Simulation summary

We ran rev-vdW-DF2 on CH on IrSi(011) (axes b < a < c), Si termination, precovered with 7.6 Si per nm² (supercell area of 1.57 nm²) and found that its minimum adsorbate–surface C–Si distance is 1.91 Å and its C–H bond distance in the adsorbate is 1.10 Å.

When Ni(EtCp)2 adsorbed on Ni/Si-terminated NiSi(111) precovered with 3.9 CH3 per nm² (supercell area of 1.54 nm²) is calculated with rev-vdW-DF2, the minimum adsorbate–surface C–Si distance is 1.97 Å, the longest C-C bond length in the adsorbate is 1.55 Å and the maximum Ni–C bond distance in the adsorbate is 2.14 Å.